DFT results

BiNb₂AsS₄ (No. 164) | PET-OMat-S (machine-learned potential) | bulk modulus: 91 GPa